{"formula": "InGaP2", "sg": "P3m1", "case": "+3% biaxial strain in the (0001) plane, other dimensions held", "xc": "GLLB-SC", "hole effective mass (harmonic mean over directions) [m₀]": 0.228}
{"formula": "Hf3Sc3Ru4Ir2", "sg": "P4/mmm, #123", "xc": "HSEsol", "volume per atom [Å³ per atom]": 16.2}